First-principles data

At the r²SCAN level, the (001) surface of Sr4CdO5 (I4/m) shows an E_vac − E_VBM of 3.9 eV. At the r2SCAN+rVV10 level, the (010) surface plane of tetraphosphorus pentasulfide (P21/m) shows an E_vac − E_VBM of 6.3 eV. At the r²SCAN level, the (02-3) surface plane of Al7InGd8O24 (P-1) shows an E_vac − E_VBM of 6.5 eV. At the r2SCAN+rVV10 level, the (001) surface plane of AlAgP2Se6 (C2) shows an E_vac − E_VBM of 5.6 eV. At the r²SCAN level, the (001) surface of Sc4Sn2C (I4/mmm) shows an E_vac − E_VBM of 3.7 eV. At the r2SCAN+rVV10 level, the (011) surface plane of wittichenite Cu3BiS3 shows an E_vac − E_VBM of 5.2 eV. Experiment gives Cu3BiS3 (P212121) an ionisation energy of 5.18 eV (cleaned surface, slight bismuth oxide remnant, XPS). According to r2SCAN+rVV10, the (116) surface plane of AlIn2P3 (I-4m2) has an E_vac − E_VBM of 5.6 eV. According to r²SCAN, the (311) surface plane of copper(II) aluminate spinel has an E_vac − E_VBM of 5.4 eV. At the r²SCAN level, the (010) surface plane of In2ZnAg2S5 (Cm) shows an E_vac − E_VBM of 5.6 eV. At the r2SCAN+rVV10 level, the (100) surface of RuAsTe (P21/c) shows an E_vac − E_VBM of 5.2 eV. At the r²SCAN level, the (001) surface plane of Y2CaS4 (Pnma) shows an E_vac − E_VBM of 6.2 eV. According to r²SCAN, the (010) surface plane of distrontium stannate (Cmce) has an E_vac − E_VBM of 4.3 eV.